DFT results

Task: estimate the r2SCAN+rVV10 result for the reaction HfCp(NMe2)3 → Hf(NMe2)3* + C5H5* (HfCp(NMe2)3 = (cyclopentadienyl)tris(dimethylamido)hafnium) on Ru(0001) surface covered by a quarter monolayer of oxygen on hcp sites in a (2×2) pattern (simulation cell cross-section 1.01 nm²) (remark: not checked against measurements).
Answer: energy change from isolated reactants to adsorbed products, surface annealed -2.83 eV